compound & symmetry & theory & result \\
\hline
perovskite KNiF3 & Pm-3m & r2SCAN+rVV10 & formation enthalpy -2.68 eV atom⁻¹ \\
RbMgBr3 & P4/mbm & HSE06 & computed lowest direct bandgap 4.41 eV \\
LaRu$_{3}$Si$_{2}$ & No. 74 & r2SCAN & maximum on-site magnetic moment 0.07 μB; saturation magnetization 0.01 T; absolute spin polarisation at the Fermi level 1 %; magnetic energy difference ΔE = E$_{other}$ − E$_{FM}$ (lowest-energy other order) 0.2 meV per magnetic atom \\
CsCd$_{4}$As$_{3}$ & No. 123 & r2SCAN & net magnetic moment μ 0.00 μB per atom \\
otavite (CdCO3) & R-3c & r2SCAN+rVV10 & rigidity modulus 37 GPa; elastic modulus (E) 99 GPa \\
SbSeOF$_{7}$ & No. 1 & r2SCAN+D4 & density ρ 3.89 g/cm^3; energy relative to competing phases 7 meV/atom \\
Ag$_{3}$O$_{4}$ (silver(II,III) oxide) & No. 225 & PBE & bulk modulus 84 GPa \\
CuNbO$_{3}$ & No. 12 & r2SCAN & density ρ 4.93 g/cm^3; energy relative to competing phases 30 meV/atom; cohesive energy (E$_{coh}$) 5.91 eV atom⁻¹ \\